DFT results

| compound | case | theory | remark | ¹⁷O C_Q [MHz] |
|---|---|---|---|---|
| low-density a-InGaZnO₄ (ρ = 5.24 g/cm³) | O atom (bonded to 1 In, 1 Ga and 1 Zn; 1.92 Å from the defect) at interstitial H (charge +1; as a hydroxyl; nearest metals Ga at 2.3 Å, Zn at 2.6 Å, Zn at 2.8 Å, Ga at 3.3 Å and In at 3.5 Å) | HSE06 on r2SCAN geometries | such values missed their lab check; a learned potential made the glass | 2.94 |
| a-InGaZnO (In:Ga:Zn = 3:1:2) | O atom (bonded to 3 In and 1 Ga; 3.95 Å from the defect) at an O vacancy holding one H (charge -1; as H on metal; the missing O was bonded to 2 In and 2 Zn; nearest metals In at 1.3 Å, In at 1.7 Å, In at 2.8 Å, Zn at 3.8 Å and Ga at 3.8 Å) | HSE06 on r2SCAN geometries | such values missed their lab check; a learned potential made the glass; metals trap two of the electrons, and in HSE06 such forms are almost never as stable as charge +1 | -1.99 |